Simulation summary

HSE06@PBE run on α-cristobalite SiO2, (001) slab, film thickness 7.1 Å finished: EA = 4.1 eV [lab value: SiO2 (phase not stated): electron affinity = 0.9 eV]
r2SCAN meta-GGA run on Cd3SeTe2 [Imm2, orthorhombic], (010) slab, film thickness 13.5 Å finished: EA = 4.1 eV
HSE06@PBE run on ordered Ge0.5Si0.5O2 [I4_1md, tetragonal], (110) slab, film thickness 6.5 Å finished: EA = 5.2 eV
HSE06@PBE run on SiSn [P63mc], (11-20) surface, 6.3 Å film, hydrogen-capped finished: EA = 2.8 eV